{"formula": "trigonal Al3P2As", "sg": "P3m1", "case": "(11-20) slab, 5.9 Å thick", "xc": "PBE", "valence band maximum below the vacuum level [eV]": 5.5}